Computed values

* SrAuSi3 (space group I4mm), 197Au Mössbauer spectrum: r2SCAN electric quadrupole splitting at the gold nucleus -0.66 mm/s, main component Vzz of the EFG tensor at Au -6.24 ×10²¹ V/m², asymmetry parameter of the electric field gradient at Au 0.00
* rhombohedral PuNCl (space group R-3m, No. 166): r2SCAN+rVV10 saturation magnetization 0.79 T
* monoclinic Ir2Y5O12 (space group C2/m, No. 12): r2SCAN theoretical band gap in the presence of spin-orbit coupling 0.29 eV
* two-layer pseudowollastonite (monocalcium silicate), p-type conduction: r2SCAN + spin-orbit coupling peak thermoelectric power factor per relaxation time at 300 K 11 ×10¹⁰ W/(m K² s), peak thermoelectric power factor per relaxation time at 600 K 16 ×10¹⁰ W/(m K² s), peak thermoelectric power factor per relaxation time at 900 K 17 ×10¹⁰ W/(m K² s)
* orthorhombic Co2MgNaF8 (space group Cmmm, No. 65): r2SCAN+U shifted to the HSE06 gap ideal solar conversion efficiency of a 0.5 micron thick PV cell without phonon-assisted absorption 2.3 %
* tetragonal AlCa2Sr (space group P4/mmm, No. 123): r2SCAN density of states at the Fermi energy 0.30 per eV per atom, γ_bare 2.80 mJ/(mol K²)
* orthorhombic IrNiSi (space group Pnma, No. 62): r2SCAN Ir NQCC (absolute value) 194 MHz, highest-frequency Ir NQR line 97.2 MHz
* Hf2RuAu (space group P4/mmm), 197Au Mössbauer spectrum: r2SCAN electric quadrupole splitting at the gold nucleus 0.03 mm/s, main component Vzz of the EFG tensor at Au 0.26 ×10²¹ V/m², asymmetry parameter of the electric field gradient at Au 0.00
* tetragonal Cu4Pd3Mn (space group I4/mmm, No. 139): r2SCAN + spin-orbit coupling Mn orbital moment for magnetization along the c axis 0.010 μB, Mn orbital moment for magnetization along the a axis 0.011 μB
* orthorhombic AuNb2Ta (space group Cmmm, No. 65): r2SCAN main component Vzz of the EFG tensor at Au -17.4 ×10²¹ V/m², asymmetry parameter of the electric field gradient at Au 0.69, Au NQCC (absolute value) 230 MHz, highest-frequency Au NQR line 124 MHz
* rhombohedral K6OBr3 (space group R-3c, No. 167): r2SCAN+rVV10 average Bader volume per K atom 24.3 Å³, average Bader volume per O atom 20.0 Å³, average Bader volume per Br atom 49.1 Å³
* Ni–Hf–Al glass (71 at.% Ni, 15 at.% Hf and 14 at.% Al): r2SCAN (remark: a learned potential made the glass; the density missed its lab check) mean coordination by solid-angle shells 12.200, mean bond length by solid-angle shells 2.591 Å
* cubic AlIn3P4 (space group P-43m, No. 215), neutral vacancy on the In sublattice (VIn), In-rich conditions: r2SCAN (remark: ends as P on In's site beside a vacancy of P) formation energy E_f 4.37 eV
* tetragonal AuMo2Hf3 (space group P4/mmm, No. 123): r2SCAN main component Vzz of the EFG tensor at Au -28.4 ×10²¹ V/m², asymmetry parameter of the electric field gradient at Au 0.00
* monoclinic In5Pt2Mg4 (space group P2/m, No. 10): r2SCAN main component Vzz of the EFG tensor at Pt -9.16 ×10²¹ V/m², asymmetry parameter of the electric field gradient at Pt 0.97
* monoclinic ZnNi2Ba2 (space group C2/m, No. 12): r2SCAN+rVV10 Ni NQCC (absolute value) 19.4 MHz, highest-frequency Ni NQR line 9.68 MHz, main component Vzz of the EFG tensor at Zn 9.00 ×10²¹ V/m², asymmetry parameter of the electric field gradient at Zn 0.00, Zn NQCC (absolute value) 26.6 MHz, highest-frequency Zn NQR line 7.97 MHz